Computed values

compound & space group & theory & DOS(E$_{F}$) [per eV per atom] \\
\hline
Sc$_{5}$Co$_{2}$Pd & I4/mcm, #140 & r2SCAN meta-GGA & 0.73 \\
TlBaCu$_{2}$Cl$_{6}$ & C2/c, #15 & r2SCAN+U+rVV10 & 0.11 \\
Ta$_{2}$VGa$_{2}$ & P4/mbm, #127 & r2SCAN meta-GGA & 0.38 \\
MnNbO$_{4}$ & I$\bar{4}$m2, #119 & r2SCAN+U & 0.026 \\
Y$_{4}$Sc$_{3}$S$_{8}$ & C2/m, #12 & r2SCAN meta-GGA & 0.36 \\
MgTi$_{2}$MnIr$_{2}$Ga$_{2}$ & P$\bar{4}$m2, #115 & r2SCAN meta-GGA & 0.098 \\
MgZr$_{5}$ & Cmmm, #65 & r2SCAN meta-GGA & 1.04 \\
Ca$_{2}$Pt$_{3}$InAl$_{4}$ & P$\bar{4}$m2, #115 & r2SCAN meta-GGA & 0.45 \\
Ho6FeSb2 & P-62m & r2SCAN+rVV10 & 0.79 \\
Au2Al & Pnma & r2SCAN meta-GGA & 0.20 \\
Sc2HfSb3 & I4/mmm & r2SCAN+rVV10 & 0.33 \\
Ca$_{2}$Pt$_{4}$CuAs$_{3}$ & P$\bar{4}$m2, #115 & r2SCAN meta-GGA & 0.43 \\
ordered Mg$_{0.5}$Zn$_{0.5}$Al & Pnma, #62 & r2SCAN meta-GGA & 0.31 \\
Y$_{2}$CoZn$_{16}$ & R3m, #160 & r2SCAN meta-GGA & 0.33 \\
Y$_{2}$Pd$_{2}$Al & C2/c, #15 & r2SCAN meta-GGA & 0.59 \\
TaCo4Al5 & P4/mmm & r2SCAN meta-GGA & 0.31 \\
MnScSn2Te5 & Cmc21 & r2SCAN+rVV10 & 0.30 \\
Ca$_{3}$Pt$_{4}$Al$_{7}$ & C2/m, #12 & r2SCAN meta-GGA & 0.36 \\
NiFeN & P4/mmm, #123 & r2SCAN meta-GGA & 0.58 \\
Zr$_{2}$Ni & C2/m, #12 & r2SCAN meta-GGA & 0.95 \\
AgAuSn$_{2}$ & R3m, #160 & r2SCAN meta-GGA & 0.36 \\
La6CoRh & R-3 & r2SCAN meta-GGA & 0.93 \\
Ce$_{5}$Cm$_{3}$N$_{8}$ & R$\bar{3}$m, #166 & r2SCAN meta-GGA & 0.74 \\
Pd7BiP2 & I4/mmm & r2SCAN meta-GGA & 0.49 \\
Sc$_{5}$Ga$_{2}$Sb & I4/mcm, #140 & r2SCAN meta-GGA & 0.83 \\
La$_{2}$RhAuGa & P2$_{1}$/m, #11 & r2SCAN meta-GGA & 0.75 \\
La$_{6}$Co$_{2}$Ge & Immm, #71 & r2SCAN meta-GGA & 0.48 \\
RhBi$_{3}$ & Pnma, #62 & r2SCAN+rVV10 & 0.52 \\
YRh$_{2}$Ga & Fm$\bar{3}$m, #225 & r2SCAN meta-GGA & 0.16 \\
Sc$_{2}$Zn$_{5}$Ga & Cmcm, #63 & r2SCAN meta-GGA & 0.48 \\
V$_{2}$Pd$_{8}$Zn & C2/m, #12 & r2SCAN meta-GGA & 0.70 \\
Ir$_{3}$InB & Pm$\bar{3}$m, #221 & r2SCAN meta-GGA & 0.44 \\